Computed values

[CCSD(T)//ωB97X-D3(BJ)] the gas-phase dissociation GeMe3(OSiH3) → GeMe3 + SiH3O (remark: not checked against measurements): bond dissociation energy (BDE) at 0 K = 4.96 eV
[ωB97X-D3(BJ)] entrance-channel complex of the gas-phase ScBr3 + H2O2 → Sc(OOH)Br2 + HBr protolysis, 2S+1 = 1: H-Br bond distance (bond that forms during the reaction) = 2.44 Å, MBO of the H–Br bond that forms in the reaction = 0.09
[transition-state theory on HSE06-D3(BJ)//r²SCAN+rVV10 with a ωB97M-V cluster correction] non-crystalline SiO2 with free OH at an areal density of 1.4 nm⁻², etch step (*O)3Si(OH) + HF(g) + NH3(g) → (*O)2SiF(OH) + *OH + NH3(g) (HF breaking the Si-O back bond, with NH3 as the proton's relay), surface Si with pre-reaction bonds to O of 1.62, 1.64, 1.64 and 1.66 Å, of which the 1.66 Å one breaks, lateral cell area 1.45 nm² (remark: r2SCAN+rVV10 missed its lab check on barriers; a higher saddle may lie on the way; one patch of a glass that a learned potential made; one site of one small amorphous model; the barrier may be largely the molecule's release from another site; the saddle may be that of another motion; the surface is metastable, as it has a lower form): log10 of the forward rate constant (s⁻¹) at 25 °C, starting from the adsorbed reactant = -5.8, log10 of the forward rate constant (s⁻¹) at 250 °C, starting from the adsorbed reactant = 2.4, log10 of the forward rate constant (s⁻¹) at 600 °C, starting from the adsorbed reactant = 6.7
[r²SCAN+rVV10] amorphous Al3O3N network, one triplet O2 molecule, lowest-energy solute site in one amorphous cell, centred 2.15 Å from the nearest atom of the solute-free host, minimum solute–host separation r(O–Al) = 1.95 Å (remark: not checked against measurements; a learned potential made the glass; bonds of the glass change; the search can miss sites where the gas takes an electron or reacts; the gas is partly an ion, which semilocal DFT favours; some of the gas's spin passes to the glass): ΔE_sol (free gas → dissolved state, negative if exothermic) = 0.98 eV, vibrational zero-point contribution to the solution energy E_sol = 0.08 eV
[PBEsol ΔSCF on r²SCAN+rVV10 geometries] Ru(0001) surface with a monolayer of hydrogen adsorbed at fcc hollow sites, C atom (in C12H33HfN4, which has no bond to the surface; bonded to 3 H and C; one of 4 alike) of reacted Hf(NEtMe)4 (turned into C12H33HfN4 (with H from the slab, with no bond to the surface)), adsorbate coverage of 0.63 per nm² (remark: not checked against measurements; other products may be lower; the hole is probably overscreened in this small cell): core-level C 1s binding-energy shift (relative to C bonded to 3 H and C in gaseous Hf(NEtMe)4, after adding the adsorbate-free surface's work function) = 0.26 eV
[HSE] m-HfO2, Nb-Y pair (Nb_Hf–Y_Hf), charge +1, spin 1/2, about C1 symmetry, nucleus: O with 1 Nb at 1.88 Å, 1 Hf at 2.20 Å and 1 Y at 2.23 Å, 2.88 Å from the atom with the most spin: p contribution to the site's PAW-sphere spin magnetisation = 0.016 electrons
[r²SCAN] Hf at the Mo(110)/α-Al2O3(0001) coincidence interface with Al-terminated α-Al2O3, substitution at the most open Mo site, coverage one solute per 0.77 nm², 11 and 4 surface cells matched, relative rotation 7.1°, Al2O3 strained 2.4% and -3.9% (remark: not checked against measurements; an idealized interface, with no sites tried inside the Al2O3; the cell's two interfaces act on each other across the thin layer): energy change on moving the solute from a substitutional site in bulk Mo to the segregation site = -0.16 eV
[harmonic transition-state theory on RPBE//rev-vdW-DF2] SiH3Cl(ads) → SiH2Cl(ads) + H(ads) on TaSi2(10-12) (Si termination, I precoverage 6.5 nm⁻²), slab area 1.53 × 10⁻¹⁴ cm² per cell (remark: the surface itself rearranges; an adsorbed state may be short-lived; the barrier may be far too high, as the path may not begin at the reactant's lowest pose; the layer rearranges into a higher form than its reference, and a lower one may exist; the search may have missed a lower arrangement of the layer; getting through the layer probably has a higher barrier): base-10 logarithm of the per-site reverse rate constant in s⁻¹ at 300 °C and unit coverages = 12.7
[G0W0@ωB97X-D3(BJ)//ωB97X-D3(BJ)] gaseous InMe3(SMe2), name: (dimethyl sulfide)trimethylindium (remark: not checked against measurements): electron binding energy of occupied level 14, numbered downward from the highest with degenerate levels taken together = 23.6 eV, electron binding energy of occupied level 15, numbered downward from the highest with degenerate levels taken together = 25.8 eV
[r²SCAN+rVV10] a free-standing (211) film of 5 cation layers cut from antipolar orthorhombic (Pbca) ZrO2, indexed on a 10.1 × 5.3 × 5.1 Å cell, with 4 × (O replaced by 2 F) on each face per 91 Å² cell (remark: not checked against measurements): surface formation energy (mean of both faces, relative to the crystal and free HF and H2O at 0 K) = -0.12 J/m², formation energy relative to bulk monoclinic P21/c and gas-phase HF and H2O at 0 K = -12.7 meV per cation, E_rel of the parent crystal (reference: bulk monoclinic P21/c) = 21.0 meV per cation, oxygen-to-fluorine substitution energy of the bare film per O replaced by 2 F (reactant HF, byproduct H2O, negative if favorable) = -2.279 eV, magnitude of the vacuum-level offset between the two faces = 0.00 eV, ionisation energy change ΔIE from the bare film (bulk band-edge reference, two-face average) = 0.86 eV
[binary-encounter-Bethe (BEB) theory on G0W0 levels//ωB97X-D3(BJ)] gaseous CHCl2I, name: dichloroiodomethane (remark: not checked against measurements): total ionisation cross section σ_ion for 100 eV electrons = 13.5 Å², total ionisation cross section σ_ion for 200 eV electrons = 10.2 Å², total ionisation cross section σ_ion for 500 eV electrons = 5.74 Å², total ionisation cross section σ_ion for 1000 eV electrons = 3.42 Å²
[rev-vdW-DF2] elementary step H2O2* → 2 OH* on an Rh(111) slab with 1.9 EtCp/nm² precoverage, slab area 1.57 × 10⁻¹⁴ cm² per cell: transition-state O–O bond length for the bond being broken = 1.61 Å, rigid-slab imaginary frequency at the first-order saddle point, given as a positive number = 342 cm⁻¹, total net Bader charge of the adsorbed species in the TS geometry = -0.20 e, zero-point energy correction to the forward activation energy = -0.03 eV